Simulation summary

formula	space group	system	method	remark	result
zinc-blende gallium arsenide	F-43m, No. 216	Cu atom occupying a Ga lattice site paired with a Si atom occupying an As lattice site, charge -1, atom: Si with 1 Cu at 2.40 Å and 3 Ga at 2.40 to 2.41 Å, part of the defect	DFT-r2SCAN	-	ground-state partial charge on silicon from Bader analysis 0.06 e
heavily germanium-doped GaSb (F-43m, 1.1×10²¹ dopant atoms/cm³ on 6.25% of the gallium sites)	-	periodic doping, neutral charge state, lattice vectors held at pristine r2SCAN+rVV10 values, SOC off	DFT-r2SCAN	the same calculation in HSE06 missed its lab check; the Fermi level is uncertain; the sampled k-points may miss some valleys	EF − EV 0.965 eV; upward shift of the absorption onset energy 0.514 eV
clean Ir(111)	-	ordered monolayer of the phosphonic acid C6H6F9O3P (R-PO(OH)2 → RPO3H* + ½ H2, R = 1H,1H,2H,2H-perfluorohexyl), Γ = 2.24 molecules nm⁻², 1/cell	BEEF-vdW on rev-vdW-DF2 geometries	not checked against measurements; a thicker slab probably binds a little more strongly	energy of reaction per attached molecule starting from the unfunctionalised substrate and the gas (negative if downhill) -1.00 eV
α-cristobalite SiO2(101) with 4.9 single silanols per nm²	-	band of the O-H stretch of weakly hydrogen-bonded OH bonded to Si (the higher in wavenumber of 2 such; 3 modes per cell) at the reacting site before the step O-H* + HfBr4 → O-HfBr3* + HBr, 1.6 nm² cell	r2SCAN+rVV10	not checked against measurements	IR intensity per cell from the dynamic dipole normal to the surface 13 km/mol
SiO2/Si(001) (biaxial strain: 1.5%, compressive)	-	Si atom (bonded to 4 Si at 2.33 to 2.34 Å; 2.6 Å from the defect's centre; 8.9 Å into the Si from the other interface) at interstitial H (charge -1; 9.0 Å into the Si from the interface) in a stack	HSE06 ΔSCF	atoms' shifts narrowly missed their lab check; one small model of the interface; the frozen core made Si's shifts 12% too large in test molecules	Si 2p binding energy shift with respect to the average in the interior of defect-free silicon -0.58 eV
cubic yttrium oxide	-	Cl atom occupying an O lattice site, M_tot = 0 μ_B at q = +1, M_tot = 1 μ_B at q = 0	HISS	this method missed its lab check	transition level ε(0/+) measured from the VBM 5.57 eV; transition level ε(0/+) measured down from the CBM 0.85 eV
the reaction WCl6(g) + 3 HCOOH(g) → W(s) + 3 CO2(g) + 6 HCl(g)	-	-	RPBE//rev-vdW-DF2	this method missed its lab check, putting depositions too far uphill	ZPE-uncorrected reaction energy (electronic energies only) 0.40 eV; Gibbs free energy of reaction at 200 °C and 1 bar partial pressure of each gas -3.31 eV; Gibbs free energy of reaction at 300 °C and 1 bar partial pressure of each gas -3.97 eV; Gibbs free energy of reaction at 400 °C and 1 bar partial pressure of each gas -4.62 eV
surface reaction SiH3CH3* → SiH2CH3* + H* on silicon-terminated tetragonal MoSi2(112) precovered with 4.0 N(CH3)2/nm²	-	simulation cell of 1.24 nm² in the surface plane	rev-vdW-DF2	this method missed its lab check on clean surfaces' barriers; the barrier may be too high, as the path starts above the reactants' lowest state; the saddle has no imaginary mode on a rigid slab; the barrier may be too low, as DFT didn't follow the whole path	activation energy from the adsorbed reactant 1.03 eV; reverse barrier referenced to the products adsorbed separately 1.38 eV; Ea,app (from the gas-phase reactant) 0.74 eV
a Ga vacancy near the interface of SiO2 on the polar faces of Al0.25Ga0.75N	-	5.8 Å into the Al0.25Ga0.75N from interface 1, the metal face, (0001), of Al0.25Ga0.75N against SiO2, at a site bonded to 4 N	TASK	one site in one model; one charge is only metastable; the defect moves or rebonds away from this site; includes a wider rearrangement of the stack; not converged with the cell's size; an unsure charge correction; the same calculation in HSE06 missed its lab check	+4/+3 CTL relative to the Al0.25Ga0.75N VBM -0.31 eV
CH4/Ge(111):Cl, with each top-layer Ge bonded to a single Cl	-	non-dissociative adsorption, θ = 0.80 nm⁻²	rev-vdW-DF2//r2SCAN+rVV10	not checked against measurements	ΔE_ads (negative means binding) -0.09 eV
bare Ta(110)	-	ordered monolayer of the carboxylic acid C7H5F9O2 (R-COOH → RCOO* + ½ H2, R = 1H,1H,2H,2H-perfluorohexyl), 3.72 molecules per nm², 2 per cell	rev-vdW-DF2	this kind of calculation missed its lab check; such changes were mostly too negative; a carboxylate has bent over, and binds through its carbon too	work function change upon coating 0.62 eV
amorphous In-Ga-Zn oxide (In:Ga:Zn = 1:2:1)	-	O atom (bonded to 2 In and 2 Ga; 3.06 Å from the defect) at interstitial H (charge +1; as a hydroxyl; nearest metals Ga at 2.5 Å, Ga at 2.5 Å, Zn at 2.9 Å, In at 3.0 Å and In at 3.9 Å)	DFT-r2SCAN	not checked against measurements; a learned potential made the glass; without the cell's charged background, about 0.2 eV higher per unit of positive charge; with the core hole its sign may differ	O 1s XPS binding energy shift (initial-state approximation) referenced to the mean of all O sites in the defect-free film 0.19 eV; initial-state O 1s core-level binding energy shift relative to the same atom in the defect-free structure 0.08 eV
In_Hf defect near the interface between amorphous HfO2 and the amorphous InGa3Zn2O8 beneath it	-	1.8 Å from interface 1 in a-HfO2, coordinated by 6 O	TASK	one site in one model; involves a charge at which the stack's own anions bond to each other; the same calculation in HSE06 missed its lab check	+1/-1 CTL referenced to the VBM of amorphous InGa3Zn2O8 0.67 eV
bare Co(0001)	-	Cl atom (in AlCl2; bonded to Al) of the adsorbed product of the step AlCl3 → AlCl2* + Cl*, coverage 1.19 per nm²	r2SCAN+rVV10	the product may have lower forms	r(Cl-Al) 2.09 Å; height relative to the topmost heavy atom of the surface before adsorption 4.0 Å
ruthenium aluminide (RuAl)	Pm-3m, No. 221	Si diffusion via vacancies, initial Si substitution on the Ru sublattice with an Ru vacancy, most stable pair places Si on an Al site, chemical-potential bounds set by the pure elements or zero vacancy formation energy, no other compounds considered	DFT-r2SCAN	this method missed its lab check; diffusion in real samples may be far faster	Ea for diffusion, equilibrium cv, Ru-rich 2.83 eV; Ea for diffusion, equilibrium cv, Al-rich 1.41 eV
monoclinic HfO2	P21/c	La on Hf's site next to Si on Hf's site, charge 0, spin 1/2, about C1 symmetry, nucleus: La with 7 O at 2.22 to 2.60 Å, part of the defect, 4.41 Å from the atom with the most spin	PBEsol on HSE06 geometries	a lower, rearranged state exists; the isotropic part lacks core polarization	¹³⁹La Fermi contact hyperfine coupling 38.7 MHz; lanthanum-139 axial hyperfine parameter b (with A∥ = a + 2b) 11.8 MHz
low-density a-InGaZnO4 (ρ = 5.53 g/cm³)	-	O atom (bonded to 1 In and 2 Ga; 3.16 Å from the defect) at an O vacancy with one H 2.7 Å away (charge -1; as H on metal; the missing O was bonded to 1 Ga and 2 Zn; the metals nearest to the vacant site are Ga at 1.4 Å, Zn at 1.8 Å, Ga at 2.9 Å, Zn at 3.4 Å and Ga at 3.7 Å)	LAK on r2SCAN geometries	such values missed their lab check; a learned potential made the glass; metals trap two of the electrons, and in HSE06 such forms are almost never as stable as charge +1	C_Q (e²qQ/h) of ¹⁷O 5.16 MHz
sphalerite-type GaN with Mg and Ge occupying 8.33% and 8.33% of the cation sublattice, respectively	-	stress-free, Ga40Mg4Ge4N48 SQS supercell, one configuration	DFT (LDA)	not checked against measurements	a-axis length 4.468 Å
amorphous In-Zn oxide (In:Zn = 5:1)	-	O atom (bonded to 3 In and 1 Zn; 3.52 Å from the defect) at interstitial H (charge -1; as a hydroxyl; nearest metals In at 2.4 Å, In at 2.7 Å, In at 2.8 Å, In at 2.8 Å and Zn at 3.2 Å)	LAK on r2SCAN geometries	such values missed their lab check; a learned potential made the glass; it may ionize in a larger cell; metals trap two of the electrons, and in HSE06 such forms are almost never as stable as charge +1; includes a lasting rearrangement of the glass	C_Q (e²qQ/h) of ¹⁷O 2.38 MHz
As2Se3 (amorphous)	-	reaction Se-Se + HF → Se-F + H-Se of one molecule with one Se-Se bond, at one typical 2.37 Å bond, attacked Se bonded to 1 Se and 1 As, leaving Se bonded to 1 Se and 1 As at 90° to the bond	r2SCAN+rVV10	not checked against measurements; a learned potential made the glass	energy of the molecular precursor state relative to the gas-phase molecule plus the empty glass -0.32 eV
amorphous silicon oxycarbide with 9% C and no H (modelled as Si42C10O64)	-	reaction Si-C + CH3OH → Si-OCH3 + H-C of one molecule with one Si-C bond, at one 2.05 Å bond picked for a low transition state, with the attacked Si bonded to 2 O and 2 C, and the leaving C to 4 Si at angles of 100°, 101° and 113° to the bond	r2SCAN+rVV10	barely checked against measurements; the glass is a bond-switching model; probably about 0.2 eV too low, to judge by coupled cluster on molecules	TS energy (relative to the isolated molecule and bare glass) 0.18 eV; Ea (from the molecule's lowest state next to the bond) 0.73 eV
solid Sr(C14H23)2(thf) (C14H23 has SMILES CC(C)c1cc(C(C)C)c(C(C)C)[cH-]1)	-	crystalline molecular solid, C2/c symmetry, primitive-cell Z = 2	r2SCAN+rVV10//rev-vdW-DF2	the same calculation in rev-vdW-DF2 missed its lab check on differences between like compounds	subl. enthalpy (298 K) 182.4 kJ/mol
β-gallium oxide	-	Ca atom occupying a Ga lattice site paired with a Sn atom occupying a Ga lattice site, charge +1, spin 1/2, on the Ga site with 6 O at a mean 2.00 Å and the Ga site with 6 O at a mean 2.00 Å, about C1 symmetry, nucleus: Ga with 6 O at 1.93 to 2.06 Å, 2.06 Å from the atom with the most spin	PBEsol on HSE06 geometries	-	nuclear quadrupole coupling constant (NQCC) of gallium-69 9.81 MHz; atomic spin population (Voronoi partitioning) -0.004 electrons
Sn at the coincidence-lattice interface between Ru(0001) and Al-terminated α-Al2O3(0001)	-	one impurity atom per 0.76 nm², near-coincidence match of 3:1 surface cells, in-plane rotation 30°, misfit accommodated by straining Al2O3 -1.6% and -1.6%	DFT-PBEsol	the same calculation in r2SCAN missed its lab check; an idealized interface, with no sites tried inside the Al2O3; the cell's two interfaces act on each other across the thin layer; a lower structure may exist; a lower, rearranged form isn't counted	change in ideal work of separation per segregant atom, Rice-Wang thermodynamic model, segregant on the Ru fracture surface (negative if embrittling) -2.61 eV
initially bare Pd(111), after adsorbing 30.5 F per nm²	-	reaction 1/2 F2(g) → F(surface), 0.79 nm² cell	RPBE//r2SCAN+rVV10	r2SCAN+rVV10 missed its lab check; a rebuilt layer, which a real surface needn't reach; its electronic state is in doubt; r2SCAN+rVV10's magnetism here may be an artefact	ΔEr averaged over coverage from 0 to this value -1.54 eV; average reaction energy from 22.9 per nm² to this coverage -1.48 eV
Al2SiO5 (amorphous)	-	reaction Si-O + H2 → Si-H + H-O of one molecule with one Si-O bond, one bond selected for low product energy, r = 1.61 Å, CN(attacked Si) = 4 O, CN(leaving O) = 1 Si + 1 Al, angle at the leaving atom 113°	r2SCAN on r2SCAN+rVV10 geometries	the same calculation in r2SCAN+rVV10 missed its lab check on reaction energies; a learned potential made the glass; other bonds change too; the search is unsure in glasses with a metal	reaction energy relative to the gas-phase molecule and the pristine glass (negative = exothermic) 0.56 eV
pristine Si0.5Ge0.5(100) in the p(2×2) asymmetric-dimer configuration	-	one impact of a neutral 50 eV Ar atom, perpendicular impact on a slab at 0 K, lateral offsets of 0.80 Å from an uppermost Ge and 1.81 Å from Ge lying 1.5 Å below the top, depth positive below the highest host atom	r2SCAN molecular dynamics	one trajectory, not a mean	potential energy change ΔV at 24.1 fs along the trajectory 10.84 eV; potential energy change ΔV at 30.4 fs along the trajectory 4.18 eV; potential energy change ΔV at 42.5 fs along the trajectory 3.59 eV; potential energy change ΔV at 75.5 fs along the trajectory 16.63 eV; potential energy change ΔV at 198.7 fs along the trajectory 30.75 eV; potential energy change ΔV at 276.7 fs along the trajectory 26.23 eV
CH3OH* → CH2OH* + H* on Hf/N-terminated HfN(100)	-	-	RPBE//rev-vdW-DF2	not checked against measurements	reaction energy for separately adsorbed reactants and products -0.23 eV
hafnon (hafnium silicate)	-	O-vacancy-assisted migration of O-site Cl, path: the lowest for long-range travel, charge +1	DFT-HSE06	not checked against measurements	E_mig 4.35 eV; activation volume for migration (positive when the barrier increases with pressure) 0.2 Å^3; biaxial strain sensitivity of the activation energy for migration, (001) plane, tension positive -54 meV/%; minimum strain derivative of the migration barrier over orientations, uniaxial stress along [100] (tensile strain positive) -149 meV/%; max. dE_m/dε over orientations (uniaxial stress ∥ [100], tensile ε > 0) 97 meV/%
α-Al2O3	R-3c	La on Al's site, net spin 1 μB at charge +1 and 0 μB at charge 0	DFT-r2SCAN	such values missed their lab check	accepting-mode phonon energy ħΩ for charge state +1, along the +1/0 configuration coordinate 39 meV; Franck–Condon shift dFC in charge state 0, from the geometry of charge state +1 0.72 eV; Huang–Rhys factor for lattice relaxation after the charge-state change +1 → 0, evaluated in charge state 0 11; accepting-mode phonon energy ħΩ for charge state 0, along the +1/0 configuration coordinate 46 meV; emission linewidth at 0 K for electron capture by the +1 charge state 0.58 eV
antipolar orthorhombic (Pbca) ZrO2 with Lu on 6.25% of the cation sites and compensating vacancies on 1.56% of the O sites	-	clamped to the polar phase's (111) plane at 0% biaxial strain, in its own lowest orientation, one quasi-random Zr30Lu2O63 cell	HSE06 on r2SCAN+rVV10 geometries	not checked against measurements	computed Eg (counting any defect levels) 4.94 eV
dissociation of adsorbed SiH2I2 into SiHI2* and H* on Si-terminated Mo5Si3(110)	-	-	RPBE//rev-vdW-DF2	it probably has a faster way to split; further bonds break past the saddle	activation energy from the adsorbed reactant 0.88 eV; Ea,app (from the gas-phase reactant) 0.35 eV